Simulation summary

According to r2SCAN+rVV10, CsHf8N10 (R-3m) has an electronic density of states at the Fermi level N(EF) of 0.11 per eV per atom.

At the DFT-r2SCAN level, BaZr₄Tc₃Sb (I4/mmm, #139) shows a mean atomic volume of 23.1 Å3/atom.

At the r2SCAN+rVV10 level, the (101) surface of Li2InBS3 (Pnma) shows a surface energy per unit area of 0.37 J/m2.

At the DFT-r2SCAN level, ZrTa₂Al₂C₂ (R3̄m, #166) shows a mass density of 8.55 g cm⁻³, an E_hull (compound itself excluded from the hull) of 109 meV per atom, a cohesive energy of 6.86 eV/atom and an electronic density of states at the Fermi level N(EF) of 0.37 per eV per atom.